{"formula": "gas-phase reaction ZnH(OMe) → Zn(OMe) + H", "xc": "a collision-limit estimate on r2SCAN-D4//PBE0-D3(BJ)", "remark": "not checked against measurements", "log10 of an upper bound on the high-pressure rate constant in s⁻¹ (200 °C)": -19.9, "log10 of an upper bound on the high-pressure rate constant in s⁻¹ (300 °C)": -13.5, "log10 of an upper bound on the high-pressure rate constant in s⁻¹ (400 °C)": -9.0}
{"formula": "Al(CH3)3Cl + Ti(CH3)Cl2 → Ti(CH3)2Cl2 + Al(CH3)2Cl reaction with all species adsorbed on Al-terminated Al3Ti(110)", "xc": "harmonic transition-state theory on rev-vdW-DF2", "remark": "this method missed its lab check on barriers; the saddle is only one stage's, and another may be higher; DFT didn't follow the whole path", "log10 of the forward rate constant in s⁻¹ (200 °C, per site at unit coverages)": 10.5, "log10 of the forward rate constant in s⁻¹ (300 °C, per site at unit coverages)": 10.8, "log10 of the forward rate constant in s⁻¹ (400 °C, per site at unit coverages)": 10.9}